Computed values

Formula & Symmetry & Case & Method & Remark & Result \\
\hline
first transition state in the aqueous cleavage of the Si-O bond of Si(OH)2-O in the ring Si(OH)2O(SiH2O)3 (a cluster model of SiO2) by water (helped by H3PO4) & - & 3 further explicit waters, etchant at 1 mol/L, associative path; at this point: Si-O forms and H transfer & B3LYP-D4/C-PCM & - & Si-O distance (bond to the leaving group) 1.779 Å; magnitude of the imaginary frequency 463 cm-1; Si-O distance (forming bond) 1.839 Å; angle between the forming bond and the bond to the leaving group 178 degrees \\
Zn impurity at the Σ7 (21$\bar{3}$0)[0001] symmetric tilt grain boundary in hexagonal close-packed Ru & - & one solute atom per 0.61 nm² & DFT-PBEsol & the same calculation in r2SCAN missed its lab check & segregation energy from a substitutional site in bulk Ru (negative if bound) (most stable site) -0.92 eV \\
reaction AlH(iPr-amd)* → AlH* + iPr-amd* on Co(0001) & - & iPr-amd: N,N'-diisopropylacetamidinate & optB88-vdW//rev-vdW-DF2 & this method puts whole depositions too far uphill & reaction energy (each species adsorbed separately) -0.11 eV \\
hydroxylated monoclinic ZrO$_2$($\bar{1}$11) with 4.5 bridging OH nm⁻² & - & reaction O-H* + MoO2Cl2 → O-MoO2Cl* + HCl at a full inhibitor layer of (dimethylamino)trimethylsilane (bound by SiMe3(NMe2) + H* → SiC3H9* + C2H7N; 3.0 per nm²), less one molecule per cell,, 1.33 nm² cell & ωB97M-V//r2SCAN+rVV10 & not checked against measurements; from a constrained structure, not a true saddle; the products lie above the transition state & transition-state energy (relative to the separated reactants) -2.04 eV; shift of the transition-state energy by the inhibitor (inhibited less uninhibited surface, each at its best site) 0.10 eV \\
monoclinic β-Ga$_2$O$_3$ (C2/m) with 4.17% of the Ga atoms replaced by Sn (1.6×10²¹ cm⁻³) & - & periodic array of neutral dopants, site beside 6 O, at the undoped r2SCAN lattice, site symmetry m, no spin-orbit coupling & HSE06 on r2SCAN geometries & not checked against measurements & Fermi level above the conduction band edge (undoped host with as many electrons in jellium) 1.434 eV \\
4H-SiC & P63mc & Hf on Si's site, 4H polytype, quasi-cubic (k) Si site, neutral, 1e20 defects/cm³, 300 K, relaxation-time approximation & r2SCAN + T-matrix and Boltzmann transport & this method missed its lab check & phonon frequency (below which 50% of the heat is carried) 6.0 THz; phonon mean free path (below which 50% of the heat is carried) 87 nm \\
dissociative electron attachment to gas-phase TeOF yielding TeO⁻ + F & - & - & B2GP-PLYP-D3(BJ)//ωB97X-D3(BJ) & not checked against measurements & thermochemical threshold energy at 0 K 2.04 eV \\
Si (silicon) & - & Mn substitutional, charge -2, spin 5/2, about Td symmetry & hybrid DFT (HSE06) & - & net spin on all the Mn atoms 4.57 electrons; net spin on all the Si atoms 0.43 electrons \\
Pt_5/W$_2$N(001), tetragonal β-Mo$_2$N prototype, unterminated & - & - & DFT-PBEsol & the surface is metastable, as it has a lower form; the same calculation in r2SCAN+rVV10 missed its lab check; reactions weren't searched for, so a lower one may exist & energy of a form that breaks surface bonds, relative to the lowest intact form -0.19 eV \\
the gas-phase dissociative ionization e⁻ + WOBr3 → WBr3 + O⁺ + 2 e⁻ & - & - & PBE0-D3(BJ)//ωB97X-D3(BJ) & not checked against measurements & thermochemical threshold energy at 0 K 20.71 eV \\
methylated amorphous SiO2 (a model of SiOCH), with 2.8 Si-CH3 and 1.4 OH per nm² & - & reaction O-H* + SiMe(NMe2)3 → O-SiMe(NMe2)2* + HNMe2 (SiMe(NMe2)3 = tris(dimethylamino)(methyl)silane), 1.45 nm² cell, gas at 10 Pa & transition-state theory on ωB97M-V//r2SCAN+rVV10 & r2SCAN+rVV10 missed its lab check on sticking probabilities; one patch of a glass that a learned potential made; the slab may have a lower form & log10 of the net rate per site in s⁻¹, ignoring competing reactions (150 °C) -1.3; log10 of the net rate per site in s⁻¹, ignoring competing reactions (250 °C) -1.8; log10 of the net rate per site in s⁻¹, ignoring competing reactions (350 °C) -2.1; log10 of the net rate per site in s⁻¹, ignoring competing reactions (450 °C) -2.3 \\
baddeleyite-type hafnium oxide & - & H–H complex ($\mathrm{H_{i}}$–$\mathrm{H_{i}}$), net spin 1 μB at charge +1 and 0 μB at charge 0, in a metastable form at charge +1 & DD-r2SCAN & one charge is never the lowest (negative U); such values missed their lab check & relaxation energy (charge 0, from the geometry of charge +1) 4.60 eV \\